DFT results

compound	system	functional	remark	result
an O vacancy holding one H in amorphous In-Si oxide (In:Si = 14:1)	mean over 3 sites with 3 In around the site	HSE06	a learned potential made the glass; not checked against measurements; leaves out levels buried in the valence band; some of its traps are shallow in r2SCAN, and may ionise in a larger cell	filled Kohn-Sham defect level relative to the conduction band minimum (charge -1) -0.57 eV
missing oxygen atom in amorphous In-Ti oxide with an In-to-Ti atomic ratio of 5:1	mean over sites	HSE06	a learned potential made the glass; probably too shallow; leaves out levels buried in the valence band, so may be too shallow; some of its traps are shallow in r2SCAN, and may ionise in a larger cell	filled Kohn-Sham defect level relative to the conduction band minimum (charge 0) -1.13 eV
amorphous SnO2 with an O vacancy	mean over sites	HISS	a learned potential made the glass; leaves out levels buried in the valence band, so may be too shallow; some of its traps are shallow in r2SCAN, and may ionise in a larger cell	filled Kohn-Sham defect level relative to the conduction band minimum (charge 0) -1.42 eV